Simulation summary

Mg5Ga6SnSe9S6 (P31m) was studied in HSE06+D3, where its E_f equals -1.03 eV/atom.
ThScBi (I4/mmm) was studied in r²SCAN+rVV10, where its magnetic moment per atom equals 0.00 μ_B/atom.
AcVO4 (P2_1/c) was studied in r²SCAN, where its E_f equals -3.33 eV/atom.
Within r²SCAN+rVV10, In2SbTe (P4/mmm) is found to have an E_f of -0.25 eV/atom.